DFT results

gas-phase dissociation TiCl3(SMe) → TiCl2(SMe) + Cl / r2SCAN-D4//ωB97X-D3(BJ) (remark: not checked against measurements) / energy required to break the bond at T = 0 K: 4.32 eV
gas-phase dissociation Si(nPr)F3 → Si(nPr)F2 + F / r2SCAN-D4//ωB97X-D3(BJ) (remark: not checked against measurements) / energy required to break the bond at T = 0 K: 6.89 eV
gas-phase dissociation ZnMe(iPr) → Zn(iPr) + CH3 / B2GP-PLYP-D3(BJ)//ωB97X-D3(BJ) (remark: not checked against measurements) / energy required to break the bond at T = 0 K: 2.92 eV
gas-phase dissociation BMe(OH)2 → BMe(OH) + OH / ωB97M-V//ωB97X-D3(BJ) (remark: not checked against measurements) / energy required to break the bond at T = 0 K: 6.35 eV
the gas-phase dissociation SiCl3(Me-amd) → SiCl3 + Me-amd, Me-amd: N,N'-dimethylacetamidinato / PBE0-D3(BJ)//ωB97X-D3(BJ) (remark: not checked against measurements) / energy required to break the bond at T = 0 K: 4.19 eV
loss of NH₂ from SnH(NH₂) to give SnH in the gas phase / CCSD(T)//ωB97X-D3(BJ) (remark: not checked against measurements) / energy required to break the bond at T = 0 K: 3.20 eV
gas-phase dissociation BH2(OEt) → BH2 + OEt / CCSD(T)//ωB97X-D3(BJ) (remark: not checked against measurements; a structure keeps a stray imaginary mode) / energy required to break the bond at T = 0 K: 6.03 eV
the gas-phase dissociation Bi(vinyl)2 → Bi(vinyl) + C2H3 / CCSD(T)//ωB97X-D3(BJ) (remark: not checked against measurements) / energy required to break the bond at T = 0 K: 2.11 eV